Simulation summary

According to DFT-PBEsol, Co₂O₈TiW (Amm2, #38) (on the lattice of Co2ZrWO8) has a net magnetization of 0.66 Bohr magnetons per atom.
According to revTPSS, D019 Fe3Ge (P63/mmc) has a net magnetization of 1.62 Bohr magnetons per atom. In the lab, it shows a saturation moment per atom of 1.43 μB (Ni3Sn type).
According to WC, CaCu5-type Co₅La (P6/mmm, #191) (+1.5% biaxial strain in the (0001) plane) has a net magnetization of 1.18 Bohr magnetons per atom. When unstrained Co5La (CaCu5 type, P6/mmm) is measured, the saturation moment per atom is 1.18 μB (4.2 K).
According to DFT-PBE, NaMn7O7F (P3m1) (-1.6% uniaxial strain along [0001]) (remark: not the ground state) has a net magnetization of 2.19 Bohr magnetons per atom.
According to DFT-PBE, YCoB4 (Pbam) has a net magnetization of 0.00 Bohr magnetons per atom.
At the DFT-PBEsol level, CoCu₆Ni₂Pt₃ (Pmm2, #25) (+1.2% biaxial strain in the (100) plane) shows a net magnetization of 0.15 Bohr magnetons per atom.
At the RPBE level, FeRuV₂ (P4/mmm, #123) (+1.6% biaxial strain in the (100) plane) shows a net magnetization of 0.31 Bohr magnetons per atom.
According to AM05+U, barium iron niobate (P4/mmm, #123) (+2.4% uniaxial strain along [001]) (remark: not the ground state) has a net magnetization of 0.50 Bohr magnetons per atom.
According to DFT-PBEsol, MnS2 (Fd-3m) has a net magnetization of 0.94 Bohr magnetons per atom.
At the DFT-PBE level, MnTe₃Zn₂ (Cm, #8) (-1.6% uniaxial strain along [100]) shows a net magnetization of 0.00 Bohr magnetons per atom.
According to rev-vdW-DF2, BiCoO₂S (Pmm2, #25) (remark: not the ground state) has a net magnetization of 0.47 Bohr magnetons per atom.
At the DFT (r2SCAN) level, Fe₅GeO₁₄Y₃ (P3, #143) shows a net magnetization of 0.22 Bohr magnetons per atom.
According to DFT (r2SCAN), Sr3MnV2O9 (P1) has a net magnetization of 0.33 Bohr magnetons per atom.
At the DFT-PBE level, Fe2Co2Ni3 (I4mm) shows a net magnetization of 1.45 Bohr magnetons per atom.
According to DFT-PBE, CrCo3 (R-3m) has a net magnetization of 0.93 Bohr magnetons per atom.
According to DFT (r2SCAN), YNiO3 (Pnma) has a net magnetization of 0.20 Bohr magnetons per atom.
According to LDA (VWN), RuCoPtAg (Pmmm) (at 1.5 GPa) has a net magnetization of 0.66 Bohr magnetons per atom.
According to revPBE, FeCo2Te4 (C2/m) (at 10 GPa) has a net magnetization of 0.11 Bohr magnetons per atom.
According to WC, cubic lanthanum cobaltite (Pm3̄m, #221) (at 2.5 GPa) (remark: doubtful) has a net magnetization of 0.31 Bohr magnetons per atom. In experiments on LaCoO3 (phase not stated), the saturation moment per atom is 0.14 μB (film, 10 K, epitaxially strained on LSAT(111)).
According to PBE+U, Ag₂B₂Fe₂O₇ (Cc, #9) has a net magnetization of 0.00 Bohr magnetons per atom.
At the DFT-PBEsol level, GaMnPt₂ (Fm3̄m, #225) (on the lattice of Co2MnGa) shows a net magnetization of 0.90 Bohr magnetons per atom.
According to DFT-PBEsol, Fe₃NiPtRu (P4mm, #99) (remark: not the ground state) has a net magnetization of 1.55 Bohr magnetons per atom.
At the DFT-PBEsol level, Bi₂Co₃In₂Pd₃ (Pmm2, #25) (+2% biaxial strain in the (010) plane, other dimensions held) shows a net magnetization of 0.28 Bohr magnetons per atom.
At the r2SCAN+rVV10 level, CsCoCl3 (P63/mmc) (spins alternating (0001) planes) shows a net magnetization of 0.00 Bohr magnetons per atom.
At the optB88-vdW level, AlCo₄Mn₃ (Im3̄m, #229) shows a net magnetization of 1.51 Bohr magnetons per atom.
At the PW91 level, L12 FePd₃ (+2.4% biaxial strain in the (001) plane) shows a net magnetization of 1.05 Bohr magnetons per atom. When unstrained FePd3 (Cu3Au type, Pm-3m) is measured, the saturation moment per atom is 1 μB (approximate value).
According to DFT-PBEsol, L12 Fe3Pd (Pm-3m) has a net magnetization of 2.11 Bohr magnetons per atom.
At the DFT-PBEsol level, RuCo3Si4 (R3) shows a net magnetization of 0.10 Bohr magnetons per atom.
According to DFT-PBEsol, C₂Cr₃Mn₃Zn₂ (P4mm, #99) has a net magnetization of 0.50 Bohr magnetons per atom.
At the PBE+U level, Ag2NiSe2O6 (R-3m) shows a net magnetization of 0.00 Bohr magnetons per atom.
At the r2SCAN+rVV10 level, cubic perovskite NdAlO3 (Pm-3m) shows a net magnetization of 0.60 Bohr magnetons per atom.
At the r2SCAN+rVV10 level, HfS₈VZr₂ (Amm2, #38) shows a net magnetization of 0.08 Bohr magnetons per atom.